Formula & System & Functional & Remark & d(Mo_mol···O_inh), shortest [angstrom] & Height of the precursor Mo atom above the topmost heavy atom of the undisturbed layer [angstrom] & Q_Bader(adsorbate) [e] \\
\hline
amorphous WO3 with 4.1 OH per nm² (a model of tungsten's native oxide) & MoCl5 adsorbed on a full inhibitor layer of trimethoxy(propyl)silane (bound by Si(nPr)(OMe)3 + H* → SiC5H13O2* + CH4O; 2.0 per nm²), less one molecule per cell,, 1.46 nm² cell & r2SCAN+rVV10 & one patch of a glass that a learned potential made & 2.28 & -0.4 & -0.09 \\
clean TiN(100) & MoO2Cl2 adsorbed on a full inhibitor layer of methanesulfonic acid (bound by MeSO3H → CH3SO3* + ½ H2; 5.6 per nm²), surface cell area 1.78 nm² & r2SCAN+rVV10 & its electronic state is in doubt & 3.40 & 3.1 & -0.20 \\